With r²SCAN+rVV10, we obtain for P42/nmc tetragonal HfO$_2$, Ho on 12.5% of cation sites, compensating O vacancies on 3.12% of O sites (fully relaxed Hf$_{28}$Ho$_4$O$_{62}$ supercell, one special quasi-random structure) (remark: not checked against measurements; the tetragonal cell is distorted, and is tetragonal only on average) a shortest lattice parameter of the pseudocubic cell of 5.103 Å, an intermediate edge length of the pseudocubic cell of 5.105 Å and a longest pseudocubic lattice constant of 5.125 Å.
Calculations on the aqueous reaction HCl + Ga(OH)2(NHGaCl2(H2O))(H2O) → Ga(OH)2(NH2)(H2O) + GaCl3(H2O) (undissociated molecules at 1 mol/L in pure water, no explicit solvent) with LC-ωPBE-D3(BJ)/SMD//B3LYP-D4 (remark: checked against only a few measurements) yield a Gibbs free energy change for the reaction at 25 °C of -54.3 kJ mol⁻¹.
Calculations on the etch step (*Si)2(*SiCl)Si• + PF5(g) → (*Si)2(*SiCl)SiF + PF4(g) (the dangling bond taking F from PF5) on Si(100)-(2×1), with one Cl on each dimer atom (1.18 nm² cell) with r²SCAN+rVV10 (remark: its k-points omit Γ, so the gap may be too wide) yield an energy of the highest occupied state of the initial slab, referenced to vacuum of -6.07 eV, a lowest unoccupied orbital energy of the initial slab on the absolute vacuum scale of -4.94 eV and a highest occupied energy level of the slab relative to vacuum after the reaction step and removal of any gaseous product of -6.27 eV.
With PBEsol, we obtain for the band of the bend of OH bonded to Si (mixed with the Si-O stretch of OH bonded to Si; motion of the slab's own bonds; the lower in wavenumber of 2 such; one mode per cell) at the reacting site before the step O-SiMe3* + ZrCl4 → O-ZrCl3* + SiMe3Cl (earlier: SiMe3(NMe2) binds at O-H and loses NMe2 as HNMe2) on α-cristobalite SiO2(101) with 4.9 single silanols per nm² (1.6 nm² cell) (remark: not checked against measurements) an IR band intensity per simulation cell (electric field along the surface normal) of 6.7 km/mol.
With detailed balance with unit sticking on optB88-vdW//rev-vdW-DF2, we obtain for CF$_2$O(ads) on Ir(100) (remark: the same calculation in rev-vdW-DF2 missed its lab check on binding energies) a lg(k$_{des}$/s⁻¹) at T = 200 °C of 10.0, a lg(k$_{des}$/s⁻¹) at T = 300 °C of 11.2 and a lg(k$_{des}$/s⁻¹) at T = 400 °C of 12.0.
Calculations on a surface Ta atom (bonded to 10 Ta, and to 2 Cl and Si of the adsorbate; 0.2 Å above the adsorbate-free surface's top heavy atom; one of 3 alike) beside reacted Si2Cl6 (split into ClSi (on Ta), 5 × Cl (on Ta) and Si (on Ta)) on pristine tantalum (110) substrate (θ = 0.81 nm⁻²) with r²SCAN ΔSCF on r²SCAN+rVV10 geometries (remark: its lab check passed, but had no case like this; other products may be lower) yield an E$_B$(Ta 4f7/2) (E$_F$ = 0, calibrated to one experimental line) of 22.42 eV, a Ta 4f7/2 relative binding energy (substrate line set to zero) of 0.85 eV, a Ta 4f7/2 CLS in the initial-state approximation, relative to the substrate peak of 0.92 eV and a screening component of the substrate-referenced tantalum 4f7/2 binding-energy shift of -0.07 eV.
Calculations on a freestanding 1.18 nm thick membrane with (111) surface orientation, made of Mo (Im-3m) (thickness: 13 atomic layers, adsorbate: Cl (ordered, top side only), coverage: 5.8 atoms/nm²) with RPBE on rescaled r²SCAN geometries (remark: not checked against measurements) yield an adsorption energy per Cl atom relative to ½ Cl$_2$ (negative = bound, no ZPE) of -2.65 eV.
Calculations on Ge-doped ZnO (P63mc, 2.78% of Zn sites substituted, 1.2×10²¹ cm⁻³) (periodic array of neutral dopants, at the undoped r2SCAN lattice, a competing form, site symmetry m) with r2SCAN (remark: not checked against measurements) yield an energy with respect to the energetically favoured geometry of site symmetry 3m of 0.27 eV, an average bond length around Ge of 2.120 Å, a length of the shortest bond to germanium of 1.923 Å, a maximum Ge–ligand bond length of 2.686 Å and an off-centre displacement of germanium of 0.21 Å.
With r²SCAN+rVV10, we obtain for a C atom (bonded to 2 H, C and Si) of intact adsorbed Si(nPr)(OMe)3 on O(2×2)/Ru(0001) surface with hcp-site O at 1/4 ML coverage (θ = 0.57 nm⁻²) an interatomic distance between bonded C and H atoms of 1.10 Å, an internuclear distance of the carbon-carbon bond of 1.54 Å, an interatomic distance between bonded C and Si atoms of 1.85 Å and a height relative to the topmost heavy atom of the surface before adsorption of 2.9 Å.
Calculations on the gas-phase protolysis TiCpCl3 + HCOOH → Ti(HCOO)Cl3 + CpH with ωB97X-D3(BJ) yield an entropy of the singlet transition state relative to the separated reactants at 298 K and 1 bar of -182.1 J/(mol K) and a vibrational zero-point component of Δ‡H on the singlet PES referenced to the separated reactants of -14.4 kJ mol⁻¹.
With r²SCAN-D4//ωB97X-D3(BJ), we obtain for the gas-phase ion-pair formation e⁻ + W(CO)5(thf) → W(CO)4(thf)⁻ + CO⁺ + e⁻ (thf: tetrahydrofuran) (remark: not checked against measurements) a thermochemical onset at 0 K of 14.36 eV.
With r2SCAN, we obtain for the polar Pca2₁ phase of ZrO$_2$ with 6.25 cat.% Ca and compensating vacancies on 3.12% of O sites (film orientation (001), biaxial strain 0%, alloy model: one Zr$_{30}$Ca$_2$O$_{62}$ SQS, domain state: single, tensor axes: 1 = long axis, 3 = P direction from the fluorite reference) (remark: not checked against measurements; the polar phase is strongly distorted) a piezoelectric strain coefficient d$_{33}$,f of a clamped thin film, normal to the film plane of 0.45 pm/V.
With r2SCAN, we obtain for InAs (F-43m) (shear plane (001), shear direction [100], remaining stresses zero) (remark: past the peak, where the crystal may have given way) an ε$_⊥$ (normal to the slip plane) at shear strain γ = 31.5% of 11.5 %.
With PBEsol, we obtain for the band of the O-H stretch of OH bonded to two Hf (2 modes per cell) at the reacting site before the step O-H* + HfCp2Cl2 → O-Hf(C5H5)2Cl* + HCl on hydroxylated monoclinic HfO$_2$(-111) slab carrying 2.3 bridging and 2.3 terminal OH groups per square nanometer (1.3 nm² supercell) (remark: other bonds also changed, which the equation doesn't show) a mean bond length ⟨r⟩ of the stretching bonds of 0.976 Å.
With HISS + one-dimensional multiphonon theory with HSE06 coupling, we obtain for the nitrogen-lithium pair (N$_{O}$–Li$_{Zn}$) in InGaZnO$_4$ (P2/m) (ordered cation arrangement, O site bonded to 2 Ga and 2 Zn at 2.03 Å on average, net magnetization 1 μB (q = -1), 0 μB (q = -2)) (remark: the pair isn't bound at some charges; depends on where the coupling is taken; such values missed their lab check badly, and real capture can be far faster) an electron trapping cross-section at 300 K, direct multiphonon mechanism, trap charge -1 before capture of 1.9e-20 cm².
Calculations on an O atom (bonded to 4 Zn; 3.78 Å from the defect) at interstitial H (charge -1; as a hydroxyl; nearest metals Zn at 2.5 Å, In at 2.5 Å, Zn at 2.6 Å, In at 2.7 Å and Zn at 2.7 Å) in amorphous In-Zn oxide (In:Zn = 1:3) with LAK on r²SCAN geometries (remark: such values missed their lab check; a learned potential made the glass; it may ionize in a larger cell; metals trap two of the electrons, and in HSE06 such forms are almost never as stable as charge +1) yield a NQCC C_Q for ¹⁷O of -1.81 MHz.
With ωB97M-V/SMD//B3LYP-D4, we obtain for the cleavage of the Si–N bond of the silicon nitride cluster model SiF$_3$-N(SiH$_3$)$_2$ by HF in aqueous solution (with 6 extra explicit water molecules and 1 M etchant, via an associative route) (remark: this method missed its lab check) a ΔG for forming the first intermediate, an adduct, from the separate reactants at 25 °C of -15.3 kJ mol⁻¹, a G$_{rel}$(TS2) at 25 °C (Si–O bond making, isolated reactants = 0) of 16.2 kJ mol⁻¹, a second-intermediate free energy referenced to the free reactants (adduct, 25 °C) of 8.1 kJ mol⁻¹, a relative free energy of TS3 (2 H transfers, 25 °C, isolated reactants = 0) of 11.8 kJ mol⁻¹, a free energy of adduct intermediate IM3 with respect to the isolated reactants at 25 °C of -34.4 kJ mol⁻¹ and a TS4 Gibbs energy ΔG referenced to the separate reactants at 25 °C (transfer of hydrogen) of -26.5 kJ mol⁻¹.
Calculations on manganese at an interstitial site (Mn$_{i}$) in normal spinel MgAl$_2$O$_4$ with r2SCAN (remark: a lower state may be missing) yield an unpaired-electron count n$_{unp}$ at a net charge of +4 of 3, an unpaired-electron count n$_{unp}$ at a net charge of +3 of 4, an unpaired-electron count n$_{unp}$ at a net charge of +2 of 5, an unpaired-electron count n$_{unp}$ at a net charge of +1 of 4, an unpaired-electron count n$_{unp}$ at a net charge of 0 of 3 and a local magnetic moment on the Mn atom in charge state +4, within its PAW sphere of 2.85 Bohr magnetons.
Calculations on the reaction ScCp2Cl* → ScCpCl* + (Cp)* on Al/Sc-terminated Al3Sc(111) precovered with 3.4 CH3CH(CH2)CH3 per nm² (2.03 nm² surface supercell) with harmonic transition-state theory on rev-vdW-DF2 (remark: this method missed its lab check on clean surfaces' barriers; DFT didn't follow the whole path; may be too fast, as any rise to the separated fragments isn't counted) yield a log₁₀ of the forward rate constant k$_f$ (s⁻¹) at 200 °C of -16.3, a log₁₀ of the forward rate constant k$_f$ (s⁻¹) at 300 °C of -11.5, a log₁₀ of the forward rate constant k$_f$ (s⁻¹) at 400 °C of -8.2 and a log10(reaction probability per collision from the gas) at 300 °C, site blocking by the layer ignored of -25.0.
With r2SCAN, we obtain for InGaZnO$_4$:B (R3m) at a doping concentration of 7.7×10²⁰ cm⁻³ (6.25% of In replaced) (Ga and Zn in different layers, q = 0 dopant with periodic images, r2SCAN lattice of the undoped host, site point group 3m, no SOC) (remark: not checked against measurements; another form is close in energy, and other methods may prefer it) a computed occupied–unoccupied gap of the doped cell on the sampled k-grid of 1.724 eV.
Calculations on gaseous RuBr2 (name: ruthenium dibromide) with binary-encounter-Bethe (BEB) theory on G0W0 levels//ωB97X-D3(BJ) (remark: not checked against measurements) yield a rate coefficient for ionization by electron impact (Maxwell–Boltzmann distribution, k_BT_e = 2 eV) of 5.2e-16 m³/s, a rate coefficient for ionization by electron impact (Maxwell–Boltzmann distribution, k_BT_e = 3 eV) of 4.2e-15 m³/s, a rate coefficient for ionization by electron impact (Maxwell–Boltzmann distribution, k_BT_e = 5 eV) of 2.5e-14 m³/s and a rate coefficient for ionization by electron impact (Maxwell–Boltzmann distribution, k_BT_e = 10 eV) of 1.2e-13 m³/s.
With r2SCAN, we obtain for an H atom (of a hydroxyl; nearest O at 0.989 and 1.76 Å; its O has Ga at 1.92 Å (which has 4 O), In at 2.15 Å (6 O)) at an O vacancy holding two H (charge +2; as one H on metal and a hydroxyl; the missing O was bonded to 1 In, 1 Ga and 1 Zn; nearest metals Ga at 1.7 Å, In at 2.3 Å, Zn at 2.4 Å, In at 3.3 Å and Zn at 3.4 Å) in In-Ga-Zn oxide (amorphous, 2:1:2 metal atomic ratio) (remark: such values missed their lab check, which had only other elements; a learned potential made the glass) an electric quadrupole coupling constant C_Q of the ²H nucleus of 0.220 MHz and a quadrupolar asymmetry parameter η$_Q$ of 0.09.
With PBEsol on HSE06 geometries, we obtain for the tantalum-magnesium pair (Ta$_{Hf}$–Mg$_{Hf}$) in HfZrO$_4$ (Pc) (polar orthorhombic phase, Hf and Zr in alternate (001) planes, charge -2, spin 1/2, about C1 symmetry, nucleus: O with 2 Zr at 2.11 to 2.18 Å, 1 Mg at 2.14 Å and 1 Ta at 2.19 Å, 2.19 Å from the atom with the most spin) a ¹⁷O A$_{iso}$ of 1.36 MHz, an electron–nuclear dipolar coupling constant T for ¹⁷O (A∥ = A$_{iso}$ + 2T) of -3.57 MHz, an eQV_zz/h at the ¹⁷O nucleus of 0.97 MHz and a net spin within the atom's Voronoi cell of 0.038 electrons.
With r2SCAN, we obtain for an O atom (bonded to 1 In and 3 Zn at 1.96 to 2.14 Å) in amorphous In-Zn-O with In:Zn = 1:5 (undefected host, quenched structure no. 5) (remark: such values missed their lab check; a learned potential made the glass) a NQCC C_Q for ¹⁷O of 1.85 MHz and a quadrupolar asymmetry parameter η$_Q$ of 0.60.